4H-silicon carbide, Ta incorporated on the Si sublattice, 4H polytype, charge -1, spin 1, on the quasi-cubic site of Si, about C3v symmetry, nucleus: C with 3 Si at 1.86 Å and 1 Ta at 2.21 Å, 2.21 Å from the atom with the most spin / DFT-HSE06 / smallest-magnitude principal value of the ¹³C hyperfine tensor -13.1 MHz / A(¹³C) principal value (second largest in magnitude) -13.1 MHz / largest-magnitude principal component of the carbon-13 HFC tensor -13.5 MHz / core-polarization contribution to the ¹³C isotropic hyperfine coupling constant 0.97 MHz
cubic diamond (carbon), substitutional Hg impurity, charge -1, spin 1/2, about C3v symmetry, nucleus: C with 4 C at 1.52 to 1.55 Å, 2.28 Å from the atom with the most spin, mean of 3 alike / DFT-HSE06 / smallest-magnitude principal value of the ¹³C hyperfine tensor 29.1 MHz / A(¹³C) principal value (second largest in magnitude) 29.3 MHz / largest-magnitude principal component of the carbon-13 HFC tensor 41.1 MHz / core-polarization contribution to the ¹³C isotropic hyperfine coupling constant -3.48 MHz